r2SCAN+U run on indium tungsten oxide In3WO6 (R3) finished: volume = 13.0 Å³/atom
r2SCAN+rVV10 run on HfIrSiTe6 (Pmn2_1) finished: volume = 28.7 Å³/atom